DFT-r2SCAN run on AcAu2Na in Fm-3m, cubic finished: density = 10.30 g/cm³, energy above competing phases = 37 meV/atom, cohesive energy = 3.51 eV/atom, states at Fermi level = 0.58 per eV per atom
DFT-r2SCAN run on Fe3Ni12W in P4/mmm, tetragonal finished: density = 9.91 g/cm³, energy above competing phases = 33 meV/atom, cohesive energy = 4.94 eV/atom, states at Fermi level = 0.56 per eV per atom